Calculated properties

gaseous GaMe(SiMe3), name: methyl(trimethylsilyl)gallium by ωB97X-D3(BJ) => E_ZPE 3.997 eV